DFT results

PBEsol run on Na2Ag2TiSe4 [C222] (remark: without LO-TO splitting) finished: top zone-centre optical mode = 324 cm^-1
AM05 run on SSeZr2 [Imma, No. 74] finished: volume per atom = 18.7 A^3/atom